monoclinic Co₃Ge₄(100) slab in C2/m, a half-occupied layer of Ge termination above Co and, on the other side, a half-occupied layer of Ge termination above Ge and Co / r2SCAN / averaged surface energy E_surf: 1.51 J m⁻² / mean direction-averaged surface stress (tensile positive): 1.0 N/m
Sr8Cu3In4N5 in Immm, (001) surface, ending in In over 2 In (out of CuIn2N) and In and, on the other side, ending in CuN (out of CuIn2N) over 2 Sr / r2SCAN / averaged surface energy E_surf: 0.99 J m⁻² / mean direction-averaged surface stress (tensile positive): 0.2 N/m
hexagonal Co₁₂Hf₂P₇(112̄0) slab in P6̄, Hf (out of Hf₂P) termination above CoP and P and, on the other side, Co termination above HfP (out of Hf₂P), Co, CoP and CoP / r2SCAN / averaged surface energy E_surf: 2.35 J m⁻² / mean direction-averaged surface stress (tensile positive): 0.3 N/m
tetragonal ZrAlSbO₆(111) slab in P4₂nm, O termination above Sb and, on the other side, AlO₂ termination above O and Zr / r2SCAN / averaged surface energy E_surf: 1.69 J m⁻² / mean direction-averaged surface stress (tensile positive): 1.6 N/m
orthorhombic SnAu₃Mg₂La₃(011) slab in Amm2, a half-occupied layer of La termination above La and Au and, on the other side, a half-occupied layer of La termination above Au / r2SCAN / averaged surface energy E_surf: 1.04 J m⁻² / mean direction-averaged surface stress (tensile positive): 0.6 N/m
hexagonal Mn₂Er(101̄1) slab in P6₃/mmc, a half-occupied layer of Mn termination above Mn and ErMn and, on the other side, a half-occupied layer of Mn termination above Er / r2SCAN / averaged surface energy E_surf: 1.57 J m⁻² / mean direction-averaged surface stress (tensile positive): 0.9 N/m
C15 Al₂Gd(111) slab, 3 Al termination above Gd and, on the other side, Gd termination above Al / r2SCAN / averaged surface energy E_surf: 1.31 J m⁻² / mean direction-averaged surface stress (tensile positive): 1.3 N/m
orthorhombic Ga₂Zr₃Hf(111) slab in Fmm2, Zr termination above Ga, Zr and Hf and, on the other side, Zr termination above Ga and Hf / r2SCAN / averaged surface energy E_surf: 1.84 J m⁻² / mean direction-averaged surface stress (tensile positive): 1.9 N/m
Y3Ag2Al3 in Cmcm, (001) surface, ending in YAl over Y and, on the other side, ending in Y over Ag / r2SCAN / averaged surface energy E_surf: 1.21 J m⁻² / mean direction-averaged surface stress (tensile positive): 0.6 N/m
tetragonal RuNiLaB₂(001) slab in I4̄m2, B termination above NiRu and, on the other side, La termination above B / r2SCAN / averaged surface energy E_surf: 1.60 J m⁻² / mean direction-averaged surface stress (tensile positive): -0.2 N/m
orthorhombic Al₆Co₅Mn(001) slab in Cmmm, 3 Al termination above 3 Co and, on the other side, MnCo₂ termination above 3 Al / r2SCAN / averaged surface energy E_surf: 2.26 J m⁻² / mean direction-averaged surface stress (tensile positive): 1.6 N/m
RhPb in P6/mmm, (0001) surface, ending in 2 Pb over Rh3Pb and, on the other side, ending in Rh3Pb over 2 Pb / r2SCAN / averaged surface energy E_surf: 0.94 J m⁻² / mean direction-averaged surface stress (tensile positive): 2.0 N/m
AgZn2AlS4 in I-42m, (110) surface, ending in AgAlS2 over S and, on the other side, ending in S over 2 Zn / r2SCAN / averaged surface energy E_surf: 0.55 J m⁻² / mean direction-averaged surface stress (tensile positive): 0.4 N/m
tetragonal In₄Sb₃Se(110) slab in I4̄2m, In₂SbSe termination above In₂Sb₂ and, on the other side, In₂Sb₂ termination above In₂SbSe / r²SCAN+rVV10 / averaged surface energy E_surf: 0.51 J m⁻² / mean direction-averaged surface stress (tensile positive): 0.7 N/m
Ta2FeB2 in P4/mbm, (100) surface, ending in Fe over B and, on the other side, ending in B over Ta / r2SCAN / averaged surface energy E_surf: 3.51 J m⁻² / mean direction-averaged surface stress (tensile positive): 2.7 N/m
orthorhombic Al₇Cu₅Ca(010) slab in Imm2, a half-occupied layer of Al termination above Al and 4 Cu and, on the other side, a half-occupied layer of Al termination above CaCuAl₃ / r2SCAN / averaged surface energy E_surf: 1.37 J m⁻² / mean direction-averaged surface stress (tensile positive): 1.5 N/m